Ta2Ge (Pnma), Al substituting for Ge (Al_Ge), on 1 of 8 sublattice sites by SOGGA11 (remark: doubtful: it includes the strain energy of another functional's geometry) -> substitutional energy 0.50 eV
Sr2AuGe3 (Fmmm), Zn substituting for Au, 1 in 4 by PET-OMAD-S (machine-learned potential) -> substitutional energy 0.82 eV
Ag2S (Cmcm), Cu substituting for Ag (6-fold site), 1 in 16 by GGA-PBEsol -> substitutional energy -0.06 eV
KBaTa2O6 (I4/mmm), N substituting for O (N_O), on 1 of 18 sublattice sites by HSE06 hybrid DFT -> substitutional energy 2.64 eV